Simulation summary

## MgO, substitutional Pb on the Mg site, neutral
r2SCAN + T-matrix and Boltzmann transport results
remark: this method missed its lab check
lattice thermal conductivity at 300 K (1e17 defects/cm³): 53.7 W/(m K)
lattice thermal conductivity at 300 K (1e18 defects/cm³): 53.0 W/(m K)
lattice thermal conductivity at 300 K (1e19 defects/cm³): 49.1 W/(m K)
lattice thermal conductivity at 300 K (1e20 defects/cm³): 33.9 W/(m K)
lattice thermal conductivity at 300 K (1e21 defects/cm³): 11.9 W/(m K)

## wurtzite AlN (space group P63mc), O on N's site, charge -1, O relaxed off the site, no free-carrier scattering, 1e20 defects/cm³, averaged over directions
HSE06 (partly with r2SCAN force constants) + T-matrix and Boltzmann transport results
remark: the same calculation in r2SCAN missed its lab check on dopants that give free carriers; the defect's scattering is probably a little low
lattice thermal conductivity at 300 K (with only the defect's force-constant change): 116 W/(m K)

## corundum-type Ga2O3, substitutional Al on the Ga site, neutral, 1e20 defects/cm³, averaged over directions
r2SCAN + T-matrix and Boltzmann transport results
remark: this method missed its lab check
lattice thermal conductivity at 300 K (with only the defect's mass change): 16.0 W/(m K)
lattice thermal conductivity at 300 K (with only the defect's force-constant change): 16.2 W/(m K)

## bixbyite In2O3 (space group Ia-3), substitutional Al on the In site, S6-symmetric In site, neutral, 1e20 defects/cm³
HSE06 (partly with r2SCAN force constants) + T-matrix and Boltzmann transport results
remark: the same calculation in r2SCAN missed its lab check
lattice thermal conductivity at 300 K (free paths limited by boundaries to 20 nm): 3.62 W/(m K)
lattice thermal conductivity at 300 K (free paths limited by boundaries to 100 nm): 5.92 W/(m K)
lattice thermal conductivity at 300 K (free paths limited by boundaries to 1000 nm): 9.79 W/(m K)

## beta-SiC, substitutional Se on the C site, charge +1, 1 unpaired electron, no free-carrier scattering
PBEsol (partly with r2SCAN force constants) + T-matrix and Boltzmann transport results
remark: the same calculation in r2SCAN missed its lab check on dopants that give free carriers; the defect's scattering is probably a little low; leaves out scattering by the defect's spin or reorientation; may not be converged in the phonon mesh
lattice thermal conductivity at 300 K (1e17 defects/cm³): 479 W/(m K)
lattice thermal conductivity at 300 K (1e18 defects/cm³): 455 W/(m K)
lattice thermal conductivity at 300 K (1e19 defects/cm³): 361 W/(m K)
lattice thermal conductivity at 300 K (1e20 defects/cm³): 197 W/(m K)

## ZnInGaO4 (space group R3m), substitutional Cr on the Zn site, ordered model, charge +2, 2 unpaired electrons, no free-carrier scattering, 1e20 defects/cm³, averaged over directions
r2SCAN + T-matrix and Boltzmann transport results
remark: this method missed its lab check on dopants that give free carriers; the defect's scattering is probably a little low; leaves out scattering by the defect's spin or reorientation; the real, disordered material conducts heat much less well
lattice thermal conductivity at 300 K (with only the defect's force-constant change): 21.1 W/(m K)

## sapphire (Al2O3), substitutional C on the O site, charge -1, 1 unpaired electron, no free-carrier scattering, 1e20 defects/cm³, averaged over directions
PBEsol (partly with r2SCAN force constants) + T-matrix and Boltzmann transport results
remark: the same calculation in r2SCAN missed its lab check on dopants that give free carriers; the defect's scattering is probably a little low; leaves out scattering by the defect's spin or reorientation
lattice thermal conductivity at 300 K (free paths limited by boundaries to 20 nm): 11.8 W/(m K)
lattice thermal conductivity at 300 K (free paths limited by boundaries to 100 nm): 19.6 W/(m K)
lattice thermal conductivity at 300 K (free paths limited by boundaries to 1000 nm): 28.9 W/(m K)

## GaN, substitutional Mo on the Ga site, charge +3, no free-carrier scattering, 1e20 defects/cm³, averaged over directions
r2SCAN + T-matrix and Boltzmann transport results
remark: this method missed its lab check on dopants that give free carriers; the defect's scattering is probably a little low
lattice thermal conductivity at 300 K (free paths limited by boundaries to 20 nm): 14.9 W/(m K)
lattice thermal conductivity at 300 K (free paths limited by boundaries to 100 nm): 31.4 W/(m K)
lattice thermal conductivity at 300 K (free paths limited by boundaries to 1000 nm): 64.7 W/(m K)

## InP, substitutional vanadium on the In site, neutral, 2 unpaired electrons
r2SCAN + T-matrix and Boltzmann transport results
remark: this method missed its lab check; leaves out scattering by the defect's spin or reorientation
lattice thermal conductivity at 300 K (1e17 defects/cm³): 64.1 W/(m K)
lattice thermal conductivity at 300 K (1e18 defects/cm³): 63.3 W/(m K)
lattice thermal conductivity at 300 K (1e19 defects/cm³): 57.0 W/(m K)
lattice thermal conductivity at 300 K (1e20 defects/cm³): 34.0 W/(m K)
lattice thermal conductivity at 300 K (1e21 defects/cm³): 14.1 W/(m K)

## diamond (C), substitutional Pt impurity, charge +1, 1 unpaired electron, no free-carrier scattering, 1e20 defects/cm³
r2SCAN + T-matrix and Boltzmann transport results
remark: this method missed its lab check on dopants that give free carriers; leaves out scattering by the defect's spin or reorientation; rough, as its electronic state depends on the k-points; the force constants are rough
lattice thermal conductivity at 300 K (free paths limited by boundaries to 20 nm): 60.3 W/(m K)
lattice thermal conductivity at 300 K (free paths limited by boundaries to 100 nm): 152 W/(m K)
lattice thermal conductivity at 300 K (free paths limited by boundaries to 1000 nm): 256 W/(m K)

## zinc-blende GaP (space group F-43m), F on P's site, neutral, F relaxed off the site, like an interstitial beside a vacancy, 1e20 defects/cm³
HSE06 (partly with r2SCAN force constants) + T-matrix and Boltzmann transport results
remark: the same calculation in r2SCAN missed its lab check
lattice thermal conductivity at 300 K (with only the defect's mass change): 110 W/(m K)
lattice thermal conductivity at 300 K (with only the defect's force-constant change): 32.8 W/(m K)

## AlAs, substitutional P on the Al site, charge +2, no free-carrier scattering, 1e20 defects/cm³
r2SCAN + T-matrix and Boltzmann transport results
remark: this method missed its lab check on dopants that give free carriers; the defect's scattering is probably a little low
lattice thermal conductivity at 300 K (with only the defect's force-constant change): 58.8 W/(m K)